| Crystal | Case | Functional | Remark | Isotropic ¹³C hyperfine coupling constant [MHz] | Axial component b of the carbon-13 hyperfine tensor (A∥ = a + 2b) [MHz] |
|---|---|---|---|---|---|
| 4H-SiC | vacancy–chlorine defect pair (V_Si–Cl_C), 4H polytype, charge +1, spin 1, on the hexagonal site of Si and the quasi-cubic site of C, about Cs symmetry, nucleus: C with 3 Si at 1.82 to 1.83 Å, 3.33 Å from the atom with the most spin | r2SCAN on HSE06 geometries | in a test radical the isotropic part was over 25% off the all-electron value | 66.1 | 19.4 |